First-principles data

compound  case  functional  remark  result
Ru (0001), bare  bis(ethylcyclopentadienyl)ruthenium adsorbed on a full inhibitor layer of pinacolborane (bound by HBpin → BC6H12O2* + ½ H2; 2.5 per nm²), less one molecule per cell,, 1.57 nm² surface unit cell  transition-state theory on rev-vdW-DF2//r²SCAN+rVV10  not checked against measurements; with estimated vibrations  base-10 logarithm of the rate constant for desorption of the intact molecule in s⁻¹ at 150 °C 12.6
pristine TiN(100)  reaction [C4H9S]* + NiCp2 → C5H5* + [C4H9S]Ni(C5H5) (NiCp2 = bis(cyclopentadienyl)nickel) at a full inhibitor layer of butanethiol (bound by BuSH → C4H9S* + ½ H2; 5.6 per nm²), less one molecule per cell,, 1.78 nm² surface unit cell  r²SCAN+rVV10  not checked against measurements; from a constrained structure, not a true saddle; the reference layer relaxed to a lower form  ΔE_TS (vs. separated reactants) 3.71 eV; activation barrier from the adsorbed state 4.20 eV
Cu (111), bare  reaction Ru(EtCp)2 → C14H17Ru* + H* (by C-H scission; Ru(EtCp)2 = bis(ethylcyclopentadienyl)ruthenium) at a full inhibitor layer of 1,2,4-triazole (bound by triazole → C2H2N3* + ½ H2; 5.4 per nm²), less one molecule per cell,, 1.48 nm² surface unit cell  r²SCAN+rVV10  not checked against measurements; an unconfirmed saddle; the inhibitors move aside, over an unknown barrier  ΔE_TS (vs. separated reactants) 1.33 eV; activation barrier from the adsorbed state 2.09 eV; transition-state destabilization by the inhibitor (positive if raised), inhibited minus uninhibited surface at their respective best sites 1.37 eV
amorphous HfO2 surface bearing 6.7 OH groups per nm²  reaction SiH3(nBu) → SiH2(nBu)* + H* (with one of the surface's OH pulled off it and onto the Si in the product's settled form, so that the unit has no bond to the surface; SiH3(nBu) = butylsilane), 1.19 nm² surface unit cell  r²SCAN+rVV10  one patch of a glass that a learned potential made  d_TS(Si–O) of the bond formed in the reaction 1.73 Å; d_TS(H–Hf) of the bond formed in the reaction 1.95 Å; Si–H separation at the saddle point for the bond that breaks 2.33 Å; lower bound on the magnitude of the imaginary vibrational frequency at the transition state 98 1/cm
W (110), bare  reaction [C2H5O]* + MoF6 → F* + [C2H5O]MoF5* at a full inhibitor layer of ethanol (bound by EtOH → C2H5O* + ½ H2; 6.7 per nm²), less one molecule per cell,, 1.48 nm² surface unit cell  r²SCAN+rVV10  other bonds change too; the reference layer relaxed to a lower form  Mo–O distance of the forming or breaking bond in the activated complex 2.53 Å; Mo–F distance of the forming or breaking bond in the activated complex 2.07 Å; F–W distance of the forming or breaking bond in the activated complex 2.04 Å
bare amorphous Al2O3 substrate  tricarbonyl(trimethylenemethane)ruthenium adsorbed on a full inhibitor layer of aniline (bound by aniline → C6H6N* + H*; 2.7 per nm²), less one molecule per cell,, 1.11 nm² surface unit cell  transition-state theory on optB88-vdW//r²SCAN+rVV10  not checked against measurements; one patch of a glass that a learned potential made; with estimated vibrations  Arrhenius parameter E_a of molecular desorption at 250 °C 1.08 eV; base-10 logarithm of the rate constant for desorption of the intact molecule in s⁻¹ at 150 °C 4.7; base-10 logarithm of the rate constant for desorption of the intact molecule in s⁻¹ at 250 °C 7.2; base-10 logarithm of the rate constant for desorption of the intact molecule in s⁻¹ at 350 °C 8.8
amorphous MoO3 surface bearing 4.1 OH groups per square nanometer, a model of the native oxide on Mo metal  reaction MoCl5 → MoCl4* + Cl* at a full inhibitor layer of butylphosphonic acid (bound by BuPO3H2 + OH* → PC4H10O3* + H2O; 3.4 per nm²), less one molecule per cell,, 1.46 nm² surface unit cell  optB88-vdW//r²SCAN+rVV10  not checked against measurements; a product has no bond to the surface, and might desorb; a surface atom is drawn up, over an unknown barrier; its electronic state is in doubt; may be too low, as electrons probably enter the slab's coarsely sampled conduction band; one patch of a glass that a learned potential made; the reference layer relaxed to a lower form  reaction energy before product desorption, relative to the separated reactants -0.80 eV
methylated amorphous SiO2 (a model of SiOCH), with 2.8 Si-CH3 and 1.4 OH per nm²  reaction O-H* + SiH(NMe2)3 → O-SiH(NMe2)2* + HNMe2 (SiH(NMe2)3 = tris(dimethylamino)silane) at a full inhibitor layer of (dimethylamino)trimethylsilane (bound by SiMe3(NMe2) + H* → SiC3H9* + C2H7N; 0.7 per nm²), 1.45 nm² cell, gas at 10 Pa  transition-state theory on r²SCAN+rVV10  not checked against measurements; one patch of a glass that a learned potential made; the slab may have a lower form; with estimated vibrations  log10(r_net / s⁻¹) per site at 150 °C, competing reactions neglected -19.7; log10(r_net / s⁻¹) per site at 250 °C, competing reactions neglected -16.6; log10(r_net / s⁻¹) per site at 350 °C, competing reactions neglected -14.4
bare Co(0001)  reaction C4H9S* + H2 → BuSH + H* at a full inhibitor layer of butanethiol (bound by BuSH → C4H9S* + ½ H2; 6.1 per nm²), 1.47 nm² cell, gas at 10 Pa  transition-state theory on rev-vdW-DF2//r²SCAN+rVV10  r2SCAN+rVV10 missed its lab check on layers' densities and losses; a higher saddle may lie on the way; a lower path may exist; the saddle may be that of another motion  log10(r_net / s⁻¹) per site at 150 °C, competing reactions neglected -11.1; log10(r_net / s⁻¹) per site at 250 °C, competing reactions neglected -8.1; log10(r_net / s⁻¹) per site at 350 °C, competing reactions neglected -6.3; log10(r_net / s⁻¹) per site at 450 °C, competing reactions neglected -4.9
O-precovered Mo(110) (θ = 0.5 ML, threefold hollows, 2×1 structure)  reaction MoO2Cl2 → MoOCl2* + O*, 1.12 nm² surface unit cell  optB88-vdW//r²SCAN+rVV10  not checked against measurements  reaction energy before product desorption, relative to the separated reactants -2.28 eV
hydroxylated rutile SnO2(110) carrying 4.7 terminal OH per nm² and 4.7 bridging OH per nm²  reaction O-H* + MoF6 → O-MoF5* + HF, 1.29 nm² surface unit cell  HSE06-D3(BJ)//r²SCAN+rVV10  not checked against measurements; sensitive to the slab's thickness  overall energy change from isolated reactants to isolated products (with annealing of the surface) -0.64 eV
amorphous RuO2 film on Ru(0001) bearing 3.8 OH/nm² (model of the native oxide on Ru)  reaction hexyne → C6H9* + H* (by C-H scission; hexyne = 3-hexyne), 1.57 nm² surface unit cell  rev-vdW-DF2//r²SCAN+rVV10  r2SCAN+rVV10 missed its lab check on barriers; its electronic state is in doubt; one patch of a glass that a learned potential made  activation barrier from the adsorbed state 1.18 eV; ΔE_TS (vs. separated reactants) 0.18 eV
amorphous Si3N4 with F and NH surface densities of 4.3 and 4.3 nm⁻², respectively  tricarbonyl(2,3-dimethylbutadiene)ruthenium adsorbed, 1.16 nm² surface unit cell  transition-state theory on r²SCAN+rVV10  not checked against measurements; one patch of a glass that a learned potential made; the slab has a lower form  Arrhenius parameter E_a of molecular desorption at 250 °C 0.69 eV; log10(A_des / s⁻¹) for molecular desorption at 250 °C 17.9; base-10 logarithm of the rate constant for desorption of the intact molecule in s⁻¹ at 150 °C 9.7; base-10 logarithm of the rate constant for desorption of the intact molecule in s⁻¹ at 250 °C 11.3; base-10 logarithm of the rate constant for desorption of the intact molecule in s⁻¹ at 350 °C 12.4; base-10 logarithm of the rate constant for desorption of the intact molecule in s⁻¹ at 450 °C 13.1
La2O3(0001) (hexagonal, hydroxylated, 10.0 OH/nm²)  reaction [C6H6N]* + HfCl4 → Cl* + [C6H6N]HfCl3 at a full inhibitor layer of aniline (bound by aniline + OH* → C6H6N* + H2O; 3.3 per nm²), less one molecule per cell,, lateral cell area 1.20 nm², under 10 Pa of gas  transition-state theory on ωB97M-V//r²SCAN+rVV10  not checked against measurements; from a constrained structure, not a true saddle; in the adsorbed product the ligand only bridges to the surface; the constraint may raise the top; the products lie above the transition state; the slab has a lower form; the surface has many forms, and lower ones may exist; with estimated vibrations  log10(r_net / s⁻¹) per site at 150 °C, competing reactions neglected 3.5; log10(r_net / s⁻¹) per site at 250 °C, competing reactions neglected 4.1; log10(r_net / s⁻¹) per site at 350 °C, competing reactions neglected 4.1
Rh (111), bare  HfCl4 adsorbed on a full inhibitor layer of butanethiol (bound by BuSH → C4H9S* + ½ H2; 7.0 per nm²), less one molecule per cell,, 0.99 nm² surface unit cell  transition-state theory on optB88-vdW//r²SCAN+rVV10  not checked against measurements; its electronic state is in doubt; r2SCAN+rVV10's magnetism here may be an artefact; the reference layer relaxed to a lower form; with estimated vibrations  base-10 logarithm of the rate constant for desorption of the intact molecule in s⁻¹ at 150 °C 11.6; base-10 logarithm of the rate constant for desorption of the intact molecule in s⁻¹ at 250 °C 12.6